DFT results

With r2SCAN+rVV10, we obtain for the etch step (*O)SiF3 + HF(g) + H2O(g) → *OH + H2O(g) + SiF4(g) (HF breaking the last Si-O back bond, with H2O as the proton's relay; once the site has reacted with 2 HF) on amorphous SiO2 with 1.4 free OH per nm² (at the Si that starts bonded to F at 1.56, F at 1.57, F at 1.58 and O at 1.59 Å, whose 1.59 Å bond breaks, 1.45 nm² cell) (remark: one patch of a glass that a learned potential made; one site of one small amorphous model; the saddle covers only a later part of the step; the surface is metastable, as it has a lower form; so low a frequency is only rough) a lower bound on the magnitude of the TS imaginary frequency of 105 cm-1. Calculations on the reaction Si-H* + AlMe2(OiPr) → Si-Me* + AlHMe(OiPr) (ligand's swap with surface hydrogen) on H/Si(100)-(2×1) with one H at each end of every dimer (lateral cell size 1.18 nm²) with r2SCAN+rVV10 (remark: so low a frequency is only rough) yield a lower bound on the magnitude of the TS imaginary frequency of 177 cm-1. Calculations on the etch step (*Ge)2(*GeH)GeH + H2O(g) + H2O(g) → (*Ge)(*GeH)GeH(OH) + *GeH + H2O(g) (H2O breaking the Ge-Ge back bond, with a second H2O as the proton's relay) on (2×1)-reconstructed Ge(100) surface with each dimer atom capped by a single H (1.28 nm² slab model) with r2SCAN+rVV10 yield a lower bound on the magnitude of the TS imaginary frequency of 863 cm-1. With r2SCAN+rVV10, we obtain for the etch step (*Ge)(*GeH)(*Si)Si(OH) + HBr(g) → (*Ge)(*GeH)(*Si)SiBr + H2O(g) (HBr replacing OH) on dimer-reconstructed (100) face of Si₀.₅Ge₀.₅ with OH bound to each dimer's silicon atom and H to its germanium partner, alternating sides along the row (reacting Si initially bonded to O (1.66 Å), Si (2.36 Å), Ge (2.40 Å) and Ge (2.47 Å), breaking the 1.66 Å bond, cell area 1.22 nm²) (remark: one random arrangement of the alloy; so low a frequency is only rough) a lower bound on the magnitude of the TS imaginary frequency of 89 cm-1. Calculations on the reaction C5H9O2* + H* → C4H10 + CO2* at a full inhibitor layer of pivalic acid (bound by tBuCOOH + NH2* → C5H9O2* + NH3; 3.4 per nm²) on a-Si₃N₄ surface bearing 4.3 NH₂ groups and 4.3 NH groups per nm² (slab cell with a surface area of 1.16 nm²) with r2SCAN+rVV10 (remark: an unconfirmed saddle; one patch of a glass that a learned potential made; the saddle may be that of another motion; the slab has a lower form) yield a TS imaginary frequency (lower bound) of 1650 cm-1.